DFT results

Formula  Space group  Case  Theory  Remark  Result
Rb<sub>3</sub>KCl<sub>8</sub>  P1, no. 1  -  r2SCAN  doubtful: it includes the strain energy of another functional's geometry  heat of formation -1.53 eV/atom
Cs<sub>4</sub>RuO<sub>4</sub> (010)  C2/m, no. 12  t<sub>film</sub> = 6.6 Å  PBEsol  -  highest spin moment of any atom 0.931 Bohr magnetons